Experimentally, ZrN (Fm-3m) has a formation enthalpy of -365.5 kJ/mol, or -1.894 eV/atom (B1).
Task: estimate the PW91 result for rock-salt ZrN in Fm-3m.
Answer: formation energy -1.8 eV atom⁻¹

Task: estimate the DFT-PBEsol result for ordered ZnS<sub>0.5</sub>Se<sub>0.5</sub> in #160.
Answer: lattice constant a 3.887 Å, lattice constant c 19.07 Å, ρ<sub>calc</sub> 4.828 g/cm3 and average nearest-neighbour interatomic distance 2.350 Å

Task: estimate the DFT-PBEsol result for Sc<sub>2</sub>InGaSiO<sub>8</sub> in #8.
Answer: cell volume per atom 11 Å³ per atom

Q: What does CHGNet 0.3.0+D3(BJ) (machine-learned potential) give for NaCuO in I4/mmm (+1.5% uniaxial strain along [100])?
A: The strain-induced change in total energy is 0.509 meV per atom and the uniaxial stress σ (positive in tension) is 0.716 GPa.

Q: What does DFT-PBE give for TaNbS<sub>5</sub> in #31 (remark: doubtful)?
A: The effective mass of electrons is 0.93 m_0.

Q: What does DFT-PBE give for TiW<sub>2</sub> in #65 (-0.75% (001) biaxial strain)?
A: The electronic DOS in a window of about ±0.2 eV centered on the Fermi energy is 0.959 states/eV per atom, the strain-induced change in total energy is 2.148 meV per atom and the average in-plane stress (tensile positive) is -2.612 GPa.

Q: What does DFT (LDA) give for NaInBr<sub>4</sub> in #156?
A: The K<sub>0</sub> is 32 GPa.

Q: What does rev-vdW-DF2 give for B6N5As in R32?
A: The effective mass of electrons is 0.75 m_0.

Task: estimate the DFT-PBE result for PbZn<sub>3</sub>Se<sub>2</sub>Te<sub>2</sub> in #6.
Answer: formation energy -0.5 eV atom⁻¹

Q: What does AM05 give for InSn in P63/mmc?
A: The electronic DOS in a window of about ±0.2 eV centered on the Fermi energy is 0.533 states/eV per atom.

Q: What does DFT-PBEsol give for ordered NaMnAs<sub>0.5</sub>Sb<sub>0.5</sub> in #99 (under uniaxial strain of +2.4% in the [110] direction, other dimensions fixed)?
A: The average nearest-neighbour interatomic distance is 2.743 Å, the shortest Na nearest-neighbour distance is 3.111 Å and the maximum first-shell Na–neighbour separation r<sub>max</sub> is 3.701 Å.

Q: What does MACE-MPA-0 (machine-learned potential) give for WNb<sub>6</sub> in #69 (+1.2% strain applied along the [100] axis)?
A: The cell volume per atom is 18 Å³ per atom.

Q: What does PET-OMat-S (machine-learned potential) give for ordered Ge<sub>0.5</sub>Sn<sub>2.5</sub>N<sub>4</sub> in #216 (+1.5% strain applied along the [001] axis)?
A: The strain-induced change in total energy is 1.618 meV per atom and the uniaxial stress σ (positive in tension) is 2.710 GPa.

Q: What does DFT-PBEsol give for Sc2InGaO6 in P-3m1 (-0.8% biaxial strain in the (0001) plane)?
A: The hole effective mass m<sub>h</sub>* harmonically averaged over directions is 0.725 m_0, the strain-induced change in total energy is 2.054 meV per atom and the average in-plane stress (tensile positive) is -3.328 GPa.

Q: What does DFT-PBE give for Ta2WN3 in P-6 (-2.25% uniaxial strain along [0001])?
A: The cell volume per atom is 11 Å³ per atom.

Q: What does DFT-PBEsol give for TlAlPAs in P3m1 (on the lattice of InAlPAs)?
A: The calculated band gap is 0.0 eV.

Task: estimate the PET-OMat-S (machine-learned potential) result for La2MnSnO6 in C2/m (-1% uniaxial strain along [100]).
Answer: cell volume per atom 14 Å³ per atom

Task: estimate the PET-OMat-S (machine-learned potential) result for PbHgSSe in P4/mmm.
Answer: lowest zone-centre optic mode frequency (negative when imaginary) -57.51 cm-1

Task: estimate the PET-MAD-S 1.6 (machine-learned potential) result for WMo2N3 in C2/m (+1.8% shear strain between [100] and [010]).
Answer: strain-induced change in total energy 2.159 meV per atom and shear stress 3.906 GPa

Task: estimate the DFT (LDA) result for ScBi<sub>2</sub>InO<sub>6</sub> in #148.
Answer: calculated band gap 2.6 eV

Task: estimate the DFT-PBEsol result for LaYAl2O6 in I-42m (+3% biaxial strain in the (100) plane).
Answer: cell volume per atom 11 Å³ per atom

Task: estimate the DFT (LDA) result for ordered Al<sub>0.25</sub>In<sub>0.75</sub>P in #8.
Answer: cell volume per atom 24 Å³ per atom

Q: What does PET-OMat-S+D3(BJ) (machine-learned potential) give for InB5N6 in P-62m?
A: The formation energy is -0.8 eV atom⁻¹.

Task: estimate the revPBE result for Hf<sub>5</sub>Nb<sub>3</sub>N<sub>8</sub> in #10 (-1.5% strain applied along the [100] axis).
Answer: electronic DOS in a window of about ±0.4 eV centered on the Fermi energy 0.320 states/eV per atom

Q: What does rSCAN give for CuAu-ordered In<sub>0.5</sub>Ga<sub>0.5</sub>Sb (remark: without LO-TO splitting)?
A: The top zone-centre optical mode is 215 cm-1.

Task: estimate the PBE+D4 result for ordered Cd<sub>0.5</sub>Hg<sub>0.5</sub>S in #115.
Answer: cell volume per atom 26 Å³ per atom

Q: What does DFT-PBEsol give for MgSnH<sub>3</sub> in #63 (lattice fixed to that of MgTiH<sub>3</sub>)?
A: The average nearest-neighbour interatomic distance is 1.795 Å and the ⟨d⟩ from the Sn site to its 7 NNs is 2.115 Å.

Q: What does SevenNet-l3i5 (machine-learned potential) give for K<sub>2</sub>AgF<sub>4</sub> in #12?
A: The formation energy is -2.1 eV atom⁻¹.

Task: estimate the DFT-PBEsol result for Ba2VSbO6 in P4/mmm.
Answer: ρ<sub>calc</sub> 6.740 g/cm3, average nearest-neighbour interatomic distance 2.170 Å, lattice constant a 4.045 Å, lattice constant c 8.180 Å and ⟨d⟩ from the Sb site to its 6 NNs 2.043 Å

Task: estimate the HSE06@PBE result for ordered Hf<sub>0.5</sub>Zr<sub>0.5</sub>O<sub>2</sub> in #166.
Answer: calculated E<sub>g</sub> (direct) 5.626 eV

Task: estimate the DFT-PBEsol result for Ge3Sn in P-4m2 (remark: doubtful).
Answer: electronic DOS in a window of about ±0.2 eV centered on the Fermi energy 0.057 states/eV per atom

Task: estimate the r²SCANh result for Sr<sub>3</sub>SiSe in #156 (under 1 GPa).
Answer: calculated E<sub>g</sub> (direct) 1.288 eV